| Crystal | Symmetry | System | Functional | Remark | Surface energy σ [J m-2] | expt. |
|---|---|---|---|---|---|---|
| CuTe2I | P21/c, monoclinic | (100) surface, t_film = 7.9 Å | DFT (PBEsol) | - | 0.58 | - |
| CsCl-type CdGd | - | (110) surface, t_film = 21.0 Å | DFT (PBEsol) | - | 1.01 | - |
| cuprite (Cu2O) | - | (111) surface, t_film = 9.8 Å | DFT-LDA | doubtful: it includes the strain energy of another functional's geometry | 1.37 | - |
| AlGaN2 | P3m1, trigonal | (11-20) surface, t_film = 9.4 Å | DFT-LDA | doubtful: it includes the strain energy of another functional's geometry | 2.29 | - |
| Ta | Im-3m | (110) surface, 9.3 Å film | r2SCAN meta-GGA | doubtful: it includes the strain energy of another functional's geometry | 2.51 | Ta (Im-3m): mean surface energy 2.5 J/m² (solid at melting point) |
| CoVSi | F-43m, cubic | (110) surface, t_film = 9.6 Å | DFT-LDA | doubtful: it includes the strain energy of another functional's geometry | 3.17 | - |
| AlInN2 | I-42d, tetragonal | (110) surface, t_film = 6.7 Å | SevenNet-0+D3(BJ) (machine-learned potential) | - | 2.00 | - |
| TiTaAl4 | Amm2 | (010) surface, 5.8 Å film | optB88-vdW | doubtful: it includes the strain energy of another functional's geometry | 1.81 | - |
| AlBNP | P3m1, trigonal | (11-20) surface, t_film = 11.1 Å | r2SCAN meta-GGA | - | 1.38 | - |
| rock-salt NaH | - | (001) surface, t_film = 7.2 Å | DFT (PBE) | doubtful: it includes the strain energy of another functional's geometry | 0.19 | - |
| KNa2AuO2 | Pnnm | (001) surface, 5.9 Å film | MACE-MPA-0 (machine-learned potential) | - | 0.60 | - |
| NbTaC2 | C2/m, monoclinic | (010) surface, t_film = 7.9 Å | r2SCAN meta-GGA | - | 3.36 | - |